{"formula": "InAs–a-Sc₀.₈Ta₀.₂O₁.₇ interface", "xc": "r2SCAN", "remark": "a learned potential made the glass; this method failed its lab check", "density ρ of the insulating film [g/cm³]": 4.777, "insulator's high-frequency relative permittivity ε∞": 4.193}
{"formula": "amorphous Sc0.7Y0.3O1.5 on GaN", "xc": "r2SCAN", "remark": "a learned potential made the glass", "density ρ of the insulating film [g/cm³]": 4.107, "insulator's high-frequency relative permittivity ε∞": 4.063}
{"formula": "amorphous Al1O1.09N0.27 on InGaAs2", "xc": "r2SCAN", "remark": "a learned potential made the glass; this method failed its lab check", "density ρ of the insulating film [g/cm³]": 2.942, "insulator's high-frequency relative permittivity ε∞": 2.980}
{"formula": "SiGe₃–a-Ti₀.₇Al₀.₃O₁.₈₅ interface", "xc": "r2SCAN", "remark": "a learned potential made the glass; this method failed its lab check", "density ρ of the insulating film [g/cm³]": 3.023, "insulator's high-frequency relative permittivity ε∞": 3.773}